Computed values

With HSE06 hybrid DFT, we obtain for monoclinic ordered Sc$_{0.5}$Ga$_{0.5}$N [Cm] a shortest distance from Sc to its first shell of neighbours of 2.046 Å and a longest distance from Sc to its first shell of neighbours of 2.187 Å.